Compound & Space group & Functional & Energy of formation [eV per atom] \\
\hline
tetragonal Ba$_2$GaO$_4$ & I4/mmm, no. 139 & vdW-DF2 & -2.5 \\